Calculated properties

* Hf4Ta4TeSe3 in I4mm: MACE-MPA-0 (machine-learned potential) (remark: doubtful: it includes the strain energy of another functional's geometry) energy of mixing ΔE_mix (reference states: HfTaSe and HfTaTe, both in space group P4/nmm) 5.928 meV atom⁻¹